Computed values

a-GeS₂, reaction Ge-S + HBr → Ge-Br + H-S of one molecule with one Ge-S bond, attack on Ge bonded to 4 S, cleaving one typical 2.22 Å bond to S that bridges 2 Ge at 106° by r2SCAN+rVV10 (remark: a learned potential made the glass; the highest of 2 saddles) => zero-point vibrational energy (ZPVE) correction to the saddle-point energy relative to the free molecule and the gas-free glass 0.03 eV